Calculated properties

The 197Au Mössbauer spectrum of PdAu2Sb4 [C2/m] was studied in r²SCAN, where its quadrupole splitting ΔEQ of Au equals 0.98 mm/s, its main component Vzz of the EFG tensor at Au equals 8.81 ×10²¹ V/m² and its (Vxx − Vyy)/Vzz at the Au site equals 0.57.
Within r²SCAN+rVV10, the Mössbauer signal from 197Au nuclei in NaAuNpSe3 [Cmcm, No. 63] is found to have a quadrupole splitting ΔEQ of Au of -1.12 mm/s, a main component Vzz of the EFG tensor at Au of -10.3 ×10²¹ V/m² and a (Vxx − Vyy)/Vzz at the Au site of 0.33.
Within r²SCAN, the 197Au Mössbauer spectrum of Y2Pd3AuAl4 [P-4m2] is found to have a quadrupole splitting ΔEQ of Au of -0.23 mm/s, a main component Vzz of the EFG tensor at Au of -2.16 ×10²¹ V/m² and a (Vxx − Vyy)/Vzz at the Au site of 0.00.
The Mössbauer signal from 197Au nuclei in Ca2Au2Pb [P4/mbm, No. 127] was studied in r²SCAN, where its quadrupole splitting ΔEQ of Au equals 2.55 mm/s, its main component Vzz of the EFG tensor at Au equals 23.8 ×10²¹ V/m² and its (Vxx − Vyy)/Vzz at the Au site equals 0.27.
Within r²SCAN, the Mössbauer signal from 197Au nuclei in Ca2YAu2 [P4/mbm, No. 127] is found to have a quadrupole splitting ΔEQ of Au of -0.97 mm/s, a main component Vzz of the EFG tensor at Au of -8.48 ×10²¹ V/m² and a (Vxx − Vyy)/Vzz at the Au site of 0.69.
The Mössbauer signal from 193Ir nuclei in La3IrPd2Sn3 [P-62m, No. 189] was studied in r²SCAN, where its quadrupole splitting ΔEQ of Ir equals 0.51 mm/s, its main component Vzz of the EFG tensor at Ir equals 3.31 ×10²¹ V/m² and its (Vxx − Vyy)/Vzz at the Ir site equals 0.00.
Within r²SCAN, the Mössbauer signal from 193Ir nuclei in Sr2IrZn2 [C2/m, No. 12] is found to have a quadrupole splitting ΔEQ of Ir of -1.73 mm/s, a main component Vzz of the EFG tensor at Ir of -10.5 ×10²¹ V/m² and a (Vxx − Vyy)/Vzz at the Ir site of 0.66.
The Mössbauer signal from 197Au nuclei in Na4CuAuP2 [C2/m, No. 12] was studied in r²SCAN, where its quadrupole splitting ΔEQ of Au equals -5.96 mm/s, its main component Vzz of the EFG tensor at Au equals -55.2 ×10²¹ V/m² and its (Vxx − Vyy)/Vzz at the Au site equals 0.33.